formula; space group; system; method; remark; result
SiH(NMe2)3 adsorbed on fluorinated wurtzite ZnO(10-10), with 11.9 F per nm²; -; molecular adsorption, coverage 0.75 nm⁻²; rev-vdW-DF2//r²SCAN+rVV10; "not checked against measurements; the surface is metastable, as it has a lower form; a bond of the surface opens"; binding energy to the surface (negative if bound) -1.42 eV
the gas-phase dissociation TaF3(OH) → TaF2(OH) + F; -; -; ωB97M-V//ωB97X-D3(BJ); not checked against measurements; BDE(0 K) 5.66 eV
diamond cubic Si; -; substitutional C impurity adjacent to a F interstitial (C_Si–Fᵢ), charge 0, spin 1/2, about Cs symmetry, nucleus: Si with 1 F at 1.75 Å and 3 Si at 2.33 Å, 3.54 Å from the atom with the most spin; DD-PBE0 on HSE06 geometries; "this charge is never the stable one; probably depends on the cell's size; the isotropic part lacks core polarization"; "²⁹Si isotropic hyperfine coupling constant -21.4 MHz; ²⁹Si dipolar hyperfine coupling T (A∥ = a_iso + 2T) -1.09 MHz"
Mn substituting for Al at the Σ5 (310)[001] symmetric tilt grain boundary in CsCl-type NiAl; -; 1.29 solute atoms per nm²; r2SCAN meta-GGA; -; "nearest-neighbour Mn–Ni spacing (minimum) 2.63 Å; nearest-neighbour Mn–Al spacing (minimum) 2.85 Å; dilation normal to the GB plane relative to the clean GB 0.01 Å; magnetic moment of the Mn solute 3.92 μB"
low-k organosilicate glass (SiCOH) with a 2:3 CH3:Si ratio (Si₂₇C₁₈O₄₅H₅₄ supercell); -; one Xe atom, most stable location in one simulation box, center-to-nearest-atom distance in undisturbed glass: 2.63 Å, shortest contact: Xe···H 2.97 Å; PBE0-D3(BJ) on r²SCAN+rVV10 geometries; "not checked against measurements; the glass is a bond-switching model"; ΔE_sol (free gas → dissolved state, negative if exothermic) -0.08 eV
O-precovered Ru(0001) (0.25 ML, hcp sites, 2×2); -; "C atom (bonded to H and 2 C; one of 5 alike) of intact adsorbed PhSH, 0.99 nm⁻² coverage"; PBEsol ΔSCF on r²SCAN+rVV10 geometries; "not checked against measurements; at best metastable, as a reacted form is lower"; core-level C 1s binding-energy shift (relative to C bonded to H and 2 C in gaseous PhSH, 1.39 and 1.39 Å from its heavy neighbours, after adding the adsorbate-free surface's work function) -0.77 eV
amorphous InGaZnO₄ quenched at 3 K/ps; -; "O atom (bonded to 1 Ga and 2 Zn; 3.60 Å from the defect) at an O vacancy holding one H (charge +1; as H on metal; the missing O was bonded to 3 In and 1 Zn; nearest metals In at 2.1 Å, In at 2.1 Å, In at 2.5 Å, Zn at 2.7 Å and Ga at 3.1 Å)"; r2SCAN meta-GGA; "not checked against measurements; a learned potential made the glass; without the cell's charged background, about 0.2 eV higher per unit of positive charge; with the core hole its sign may differ"; "O 1s binding energy shift in the initial-state approximation, relative to the O mean in the pristine film -0.23 eV; initial-state O 1s core-level binding energy shift relative to the same atom in the defect-free structure 0.06 eV"
hydroxylated m-HfO₂(-111) surface (OH coverage: 2.3 nm⁻² terminal, 2.3 nm⁻² bridging); -; "band of the bend of OH bonded to two Hf (the highest in wavenumber of 5 such; one mode per cell) at the reacting site after the step O-H* + HfBr4 → O-HfBr3* + HBr, cell covering 1.3 square nanometres"; rev-vdW-DF2; "not checked against measurements; the product may have lower forms"; IR intensity per cell with the field normal to the surface 0.5 km/mol
amorphous In₂O₃; -; "O atom (of a hydroxyl; neighbours In at 2.23 Å (which has 6 O), In at 2.32 Å (6 O), In at 2.33 Å (6 O); H at 0.970 Å; 0.97 Å from the defect) at interstitial H (charge +1; as a hydroxyl; nearest metals In at 2.5 Å, In at 2.6 Å, In at 2.7 Å, In at 2.8 Å and In at 3.0 Å)"; r2SCAN meta-GGA; "such values missed their lab check; a learned potential made the glass"; "oxygen-17 quadrupolar coupling C_Q -6.03 MHz; EFG tensor asymmetry 0.29"
transfer of one hydrogen atom from AlH(CH₃)₂* to the surface, leaving Al(CH₃)₂*, on Al/Sc-terminated Al₃Sc(111) at an initial coverage of 16.4 Al* per nm²; -; 1.16 nm² of surface per periodic cell; harmonic transition-state theory on rev-vdW-DF2; "this method missed its lab check on clean surfaces' barriers; the surface itself rearranges; the layer rearranges into a lower form than its reference; an adsorbed state may be short-lived; the barrier may be too high, as the path starts above the reactants' lowest state; counts from the reactant's rearranged layer"; "log10(kf/s⁻¹) at 200 °C 8.8; log10(kf/s⁻¹) at 300 °C 9.6; log10(kf/s⁻¹) at 400 °C 10.2; log10 of the reverse rate constant in s⁻¹ at 300 °C, per site at unit coverages 10.4"
SiCl3OCH(CH3)2 adsorbed on Si-terminated C54-TiSi2(111); -; -; RPBE//rev-vdW-DF2; the same calculation in rev-vdW-DF2 missed its lab check; "ΔE_ads (negative for stable adsorption) 0.30 eV; formation energy with respect to gaseous CH₄, H₂O, SiH₄, HCl and H₂ 0.06 eV"
single Sb atom on freestanding graphene with a divacancy whose 4 edge carbons each bind a single H; -; -; rev-vdW-DF2 on r²SCAN+rVV10 geometries; the same calculation in r2SCAN+rVV10 missed its lab check; "adsorption energy at the most stable site, relative to the isolated atom (positive = bound) 0.37 eV; penetration transition-state energy vs. free atom 2.34 eV; lowest-energy-site energy with respect to an adatom on the pristine monolayer -0.19 eV; transition-state energy of through-layer migration, adatom on the pristine layer as reference 2.52 eV"
gas-phase dissociative electron attachment e⁻ + AlH2(OSiMe3) → AlH2⁻ + OSiMe3; -; -; PBE0-D3(BJ)//ωB97X-D3(BJ); not checked against measurements; thermodynamic threshold energy at 0 K 4.51 eV
amorphous Si₂N₂O with NH₂, OH and NH surface densities of 1.7, 3.4 and 3.4 nm⁻², respectively; -; etch step (*NH)2(*O)Si(OH) + HF(g) → (*NH)(*O)SiF(OH) + *NH2 (HF breaking the Si-N back bond, with a neighbouring group of the surface as the proton's relay), reacting Si: initial d(Si-O) = 1.62, 1.66 Å, d(Si-N) = 1.70, 1.73 Å, 1.70 Å bond broken, 1.18 nm² supercell; transition-state theory on rev-vdW-DF2//r²SCAN+rVV10; "r2SCAN+rVV10 missed its lab check on barriers; a higher saddle may lie on the way; its edge-sharing tetrahedra may be unusually reactive; one patch of a glass that a learned potential made; one site of one small amorphous model; the surface is metastable, as it has a lower form"; "log10 reaction rate (s⁻¹ per free site, from gas, 1 Torr, 250 °C) -3.2; log10 reaction rate (s⁻¹ per free site, from gas, 1 Torr, 600 °C) -1.0; log₁₀ of the surface reaction rate constant k (s⁻¹) from the adsorbed state at 25 °C -10.4; log₁₀ of the surface reaction rate constant k (s⁻¹) from the adsorbed state at 250 °C -0.6; log₁₀ of the surface reaction rate constant k (s⁻¹) from the adsorbed state at 600 °C 4.6"
reaction [Ge(H₃SiO₄)(OH)₄]⁻(aq) ⇌ [Ge(H₂SiO₄)(OH)₄]²⁻(aq) + H⁺(aq); -; ligand, in any protonation state: silicate; ωB97M-V/C-PCM//B3LYP-D4 with no outer waters and a literature proton hydration energy; the same calculation in ωB97M-V/SMD missed its lab check; −log₁₀ Ka (T = 25 °C) 19.8
zinc-blende ZnS; -; S-on-Zn antisite (S_Zn), charge -1, C1 symmetry, atom: the defect's S, with 1 S as neighbours; r2SCAN meta-GGA; may depend on the cell's size and k-points; "Einstein frequency along the stiffest axis (all other atoms fixed) 325 cm-1; ν̃_E (intermediate-stiffness axis, all other atoms fixed) 177 cm-1; Einstein-oscillator wavenumber ν̃_E for one atom vibrating along its axis of smallest force constant in an otherwise rigid lattice 94 cm-1"
Hf(NMe2)4 adsorbed on GaN(0001), with NH2 on three in four of the top Ga atoms and NH3 on the rest; -; molecular adsorption, coverage 0.95 nm⁻²; r²SCAN+rVV10; the slab has an unscreened polarization field; "surface deformation energy 0.01 eV; adsorbate preparation energy 0.11 eV; ΔE_int of the deformed adsorbate and slab -0.83 eV; change in nonlocal dispersion energy on adsorption -0.60 eV"
hydroxylated m-ZrO₂(-111), bridging OH coverage 4.5 nm⁻²; -; reaction Mo(C6H6)2 → Mo(C6H6)* + C6H6, cell footprint 1.33 nm²; optB88-vdW//r²SCAN+rVV10; "r2SCAN+rVV10 missed its lab check on barriers; a lower path may exist; a structure isn't fully relaxed; from a constrained structure, not a true saddle"; apparent barrier (transition state vs. separated reactants) 1.18 eV
α-cristobalite SiO₂(101) surface with 4.9 single silanol groups per nm²; -; "C atom (bonded to H, 2 C and Y; one of 12 alike) of intact adsorbed Y(MeCp)3, 0.61 nm⁻² coverage"; r²SCAN on r²SCAN+rVV10 geometries; -; "net Bader charge of the carbon atom in the ground state -0.16 e; Bader charge on core-ionised C, counting the hole's positive charge -1.26 e; ΔN_Bader of the adsorbate (core-hole state minus ground state, overestimates charge transfer) 0.06; initial-state C 1s CLS range over like atoms (max − min) 0.22 eV"
GaAs; #216; S_As at the (111) intrinsic stacking fault, q = +1, with respect to the same defect in the bulk on the polar fault's low-energy side; PBEsol on rescaled r²SCAN geometries (VASP); "not checked against measurements; uncertain by about 0.005 eV from the potential step across the fault"; "E_site (hexagonal stacking, 0.4 Å from the fault midplane toward the anion face) -0.020 eV; E_site at d = 2.9 Å from the fault center (cation-face side, hexagonal layer) -0.012 eV"
amorphous multicomponent oxide with In, Ga and Zn cations in a mole ratio of 2:2:1; -; "In atom (bonded to 6 O; 3.49 Å from the defect) at interstitial H (charge +1; as a hydroxyl; nearest metals In at 2.3 Å, Ga at 2.6 Å, In at 2.6 Å, In at 2.7 Å and Ga at 2.9 Å)"; LAK on r²SCAN geometries; "such values missed their lab check, which had only other elements; a learned potential made the glass"; ¹¹⁵In quadrupolar coupling constant C_Q 136 MHz
amorphous indium-gallium oxide (3:1 In:Ga); -; "O atom (bonded to 2 In and 1 Ga; 3.48 Å from the defect) at an O vacancy (charge 0; the missing O was bonded to 4 In; nearest metals In at 1.9 Å, In at 2.1 Å, In at 2.3 Å, In at 3.0 Å and Ga at 3.2 Å)"; r2SCAN meta-GGA; "such values missed their lab check; a learned potential made the glass; it may ionize in a larger cell"; "oxygen-17 quadrupolar coupling C_Q -4.05 MHz; EFG tensor asymmetry 0.53"
cubic InP; #216; Ni substitutional on In (Ni_In); r²SCAN+rVV10 with HSE06 band edges; "such peaks were too low in GaN; this method missed its lab check on levels"; PL peak position for radiative electron capture by the 0 charge state 0.60 eV
Sc-doped wurtzite AlN with Sc on 25% of cation sites; -; stress-free, Al₃₆Sc₁₂N₄₈ SQS supercell, one configuration, monodomain; HSE06 hybrid DFT; -; "C11 335 GPa; C12 149 GPa; C13 130 GPa; C33 246 GPa; C44 109 GPa"